Computed values

When a sheet of Mg2Sb2Se3S3 is calculated with PW91 (remark: doubtful: it includes the strain energy of another functional's geometry), the mixing enthalpy ΔH_mix with respect to MgSbSe3 and MgSbS3 in the same 2D structure is 0.731 meV/atom.